Task: estimate the r²SCAN result for Y4Ag2InAl in R-3m.
Answer: zz component of the Al electric-field-gradient tensor in its principal axis system -0.15 ×10²¹ V/m², EFG asymmetry parameter η at the Al site 0.00, size of the Al NMR quadrupolar coupling CQ 0.540 MHz and position of the highest-frequency peak in the aluminum NQR spectrum 0.162 MHz

Task: estimate the r²SCAN+rVV10 result for intermetallic BaNi in P63/mmc.
Answer: zz component of the Ba electric-field-gradient tensor in its principal axis system -9.57 ×10²¹ V/m², EFG asymmetry parameter η at the Ba site 0.00, size of the Ba NMR quadrupolar coupling CQ 54.6 MHz and position of the highest-frequency peak in the barium NQR spectrum 27.3 MHz

Q: What does r²SCAN give for intermetallic Ti2CoAl3 in P63/mmc?
A: The zz component of the Ti electric-field-gradient tensor in its principal axis system is 0.65 ×10²¹ V/m², the EFG asymmetry parameter η at the Ti site is 0.00, the size of the Ti NMR quadrupolar coupling CQ is 3.87 MHz, the position of the highest-frequency peak in the titanium NQR spectrum is 0.829 MHz, the zz component of the Co electric-field-gradient tensor in its principal axis system is -0.09 ×10²¹ V/m² and the EFG asymmetry parameter η at the Co site is 0.00.

Task: estimate the r²SCAN result for yttrium iridium germanide (Y2IrGe6) in Cmce.
Answer: zz component of the Y electric-field-gradient tensor in its principal axis system -6.74 ×10²¹ V/m² and EFG asymmetry parameter η at the Y site 0.05

Task: estimate the r²SCAN+rVV10 result for H3KO6Se2 in Pbcn.
Answer: zz component of the K electric-field-gradient tensor in its principal axis system -1.55 ×10²¹ V/m², EFG asymmetry parameter η at the K site 0.04, size of the K NMR quadrupolar coupling CQ 2.26 MHz, position of the highest-frequency peak in the potassium NQR spectrum 1.13 MHz, zz component of the Se electric-field-gradient tensor in its principal axis system -39.4 ×10²¹ V/m² and EFG asymmetry parameter η at the Se site 0.23

Task: estimate the r²SCAN result for O10Sc2Se2Te in P21/c.
Answer: zz component of the Te electric-field-gradient tensor in its principal axis system -48.7 ×10²¹ V/m² and EFG asymmetry parameter η at the Te site 0.23

Task: estimate the r²SCAN+rVV10 result for barium gold nitride (BaAuN) in C2/m.
Answer: zz component of the Ba electric-field-gradient tensor in its principal axis system -8.65 ×10²¹ V/m², EFG asymmetry parameter η at the Ba site 0.64, size of the Ba NMR quadrupolar coupling CQ 49.4 MHz, position of the highest-frequency peak in the barium NQR spectrum 26.3 MHz, zz component of the N electric-field-gradient tensor in its principal axis system -1.77 ×10²¹ V/m² and EFG asymmetry parameter η at the N site 0.27

Q: What does r²SCAN+U+rVV10 give for rubidium magnesium chromium chloride (RbMgCrCl6) in P312?
A: The zz component of the Cl electric-field-gradient tensor in its principal axis system is 10.5 ×10²¹ V/m², the EFG asymmetry parameter η at the Cl site is 0.71, the size of the Cl NMR quadrupolar coupling CQ is 20.8 MHz and the position of the highest-frequency peak in the chlorine NQR spectrum is 11.2 MHz.